Simulation summary

InGaZnO4 in a low-density amorphous state at 5.24 g/cm³, In atom (neighbours O at 2.07, 2.10, 2.12, 2.25 and 2.29 Å; nearest metal Ga at 2.92 Å; 3.22 Å from the defect) at interstitial H (charge 0; as H on metal; nearest metals In at 2.3 Å, Ga at 3.1 Å, In at 3.1 Å, Zn at 3.2 Å and In at 3.2 Å) / LAK on r2SCAN geometries (remark: a learned potential made the glass; the isotropic part lacks core polarization; this form is never the stable one in HSE06) / ¹¹⁵In Fermi contact hyperfine coupling -25.0 MHz / smallest-magnitude principal value of the ¹¹⁵In hyperfine tensor -24.2 MHz / second-strongest principal hyperfine coupling to the indium-115 nucleus -24.7 MHz / ¹¹⁵In hyperfine coupling tensor principal component (largest in magnitude) -26.2 MHz